Simulation summary

## RuAl in Pm-3m, under a constant hydrostatic tension of 2 GPa, in tension along [111], other stresses relaxed, stress and strain counted from the hydrostatic state
RPBE results
remark: not checked against measurements; in r2SCAN an instability sets in before the peak
ideal strength in tension (first peak of the true stress vs. strain curve): 19.9 GPa
engineering strain corresponding to the ideal tensile strength: 17.5 %

## quartz (SiO2) in P3221, No. 154, B_Si–Li_i, charge state 0
r²SCAN results
Bader atomic charge at a single Si site (distance to defect centre: 3.9 Å): 3.23 e
Bader atomic charge at a single O site (distance to defect centre: 5.0 Å): -1.61 e

## vacuum-separated ZrO2 (111) slab containing 5 cation planes and constructed from the non-centrosymmetric orthorhombic structure (space group Pca2_1), biaxially strained by -3%, bare surfaces, polar axis [001], surface polarity assigned as cut
LDA on r2SCAN+rVV10 geometries results
remark: not checked against measurements; the film left that phase as it relaxed, and what it became depends on the search
surface excess energy per unit area, averaged over both sides and referenced to the equally strained crystal: 1.197 J m-2
ΔE vs. unstrained bulk m-phase (P21/c): 389.1 meV per cation
electron potential energy in vacuum outside the positive polar surface minus that outside the negative one: 0.00 eV

## α-Al2O3, Cl_O–Va_O, charge 0, spin 1/2, about C1 symmetry, nucleus: Al with 5 O at 1.86 to 2.05 Å, 2.43 Å from the atom with the most spin
DD-PBE0 on HSE06 geometries results
remark: the isotropic part lacks core polarization
a_iso(²⁷Al): 543 MHz
b(²⁷Al) = (A∥ − A_iso)/2: 22.9 MHz

## Ba on Mo's site in free-standing monolayer 2H-MoS2
HSE06 results
remark: the same atoms are lower as another defect; such sites, shapes and spins missed their lab check
Bader charge on Ba (q = -1): 1.27 e
shortest Ba–S bond length, charge state -2: 2.73 Å
Bader charge on Ba (q = -2): 1.25 e

## diamond cubic Si in Fd-3m, No. 227, point defect Ti_i, charge +1, spin 3/2, about Td symmetry, nucleus: Ti with 10 Si at 2.47 to 2.77 Å, part of the defect and with the most spin
r2SCAN on HSE06 geometries results
spin density integrated over the atom's Voronoi cell: 1.467 electrons

## polar orthorhombic (Pca21) Hf0.5Zr0.5O2 with Ca on 3.12% of the cation sites and compensating vacancies on 1.56% of the O sites, (001) film at -3% biaxial strain, one quasi-random Zr16Hf15CaO63 cell, lowest unconstrained path found for polarization reversal in 32 formula units
r²SCAN results
remark: not checked against measurements; the path passes a structure below both polar states
energy barrier for polarization reversal: 24.8 meV per formula unit

## atomic F on the Mo(110) surface, 1.8 F atoms/nm², most stable site
r2SCAN+rVV10 on rescaled rev-vdW-DF2 geometries results
remark: the same calculation in rev-vdW-DF2 missed its lab check on pure metals
adsorption energy (F taken from gaseous HF minus ½ H2, negative if exothermic): -1.54 eV

## InGaZnO4 in the amorphous phase, O atom (bonded to 3 Ga; 2.72 Å from the defect) at an O vacancy (charge 0; the missing O was bonded to 1 In, 1 Ga and 1 Zn; nearest metals Zn at 1.6 Å, Ga at 1.9 Å, In at 1.9 Å, Ga at 2.6 Å and Ga at 3.0 Å)
r²SCAN results
remark: such values missed their lab check; a learned potential made the glass
oxygen-17 quadrupolar coupling C_Q: 6.19 MHz
EFG tensor asymmetry: 0.31

## gas-phase dissociation Ir(allyl)(CO) → Ir(CO) + allyl
CCSD(T)//ωB97X-D3(BJ) results
remark: not checked against measurements
bond dissociation energy at 0 K: 3.02 eV

## wurtzite GaN with Mg on 16.7% of the cation sites and Si on 16.7% of the cation sites, (0001) film at 0% biaxial strain, one quasi-random Ga32Mg8Si8N48 cell
r2SCAN+rVV10 results
remark: this method missed its lab check
εxx^∞ (x ⊥ c): 5.03
high-frequency dielectric constant parallel to the c axis: 5.19

## single N-for-O substitution in an amorphous oxide with cation composition In:Ga:Zn = 4:1:1, first shell of the O site before the defect is introduced: Ga at 1.82 Å, In at 2.11 and 2.17 Å
HSE06 results
remark: a learned potential made the glass; not checked against measurements, and a related check on crystals missed; a single hole may be bound too weakly; one site in one model
(0/1+) donor level below the conduction band: 0.81 eV
(1-/0) acceptor level below the conduction band: 0.34 eV
(0/1+) donor level above the valence band: 1.42 eV
(1-/0) acceptor level above the valence band: 1.89 eV

## Cu in Fm-3m, No. 225, free-standing 0.88 nm thick (110) film, thickness of 7 atomic planes
RPBE on rescaled r2SCAN geometries results
remark: not checked against measurements
per-atom excess energy E_exc vs. bulk (0 K): 0.219 eV atom⁻¹
excess energy per unit nominal surface area at 0 K: 1.29 J m-2

## benzene adsorbed on fluorinated monoclinic HfO2(-111), with 18.3 F per nm², associative (non-dissociative) adsorption at 0.76 nm⁻²
r2SCAN+rVV10 results
remark: the surface is metastable, as it has a lower form
d_min(C_ads···Hf_surf), nonbonded: 3.88 Å

## wurtzite Al0.75Sc0.25N doped with 16.7% Y on the cation sites, (0001) film, +2% biaxial strain, one Al28Sc12Y8N48 SQS, single-domain
PBEsol results
remark: the same calculation in r2SCAN+rVV10 missed its lab check
effective piezoelectric coefficient d33,f of a clamped film along the film normal: 23.79 pm/V

## TaSi2 in P6222, No. 180, Ta vacancy (Va_Ta) diffusion, diffusion of a constituent element
PBEsol on r2SCAN geometries results
remark: not checked against measurements; activation energies built on it missed their lab check
activation energy for migration in three dimensions: 5.56 eV